First-principles data

- BaCu₂GeS₃Se in #1: HSE06 with spin–orbit coupling undoped Seebeck coefficient (900 K) -187 μV/K
- CaPPt in #26, holes: HSE06 with spin–orbit coupling Seebeck coefficient at 300 K (doping 1e+18 per cm³) -16 μV/K, Seebeck coefficient at 300 K (doping 1e+19 per cm³) 22 μV/K, Seebeck coefficient at 300 K (doping 1e+20 per cm³) 61 μV/K, Seebeck coefficient at 300 K (doping 1e+21 per cm³) 18 μV/K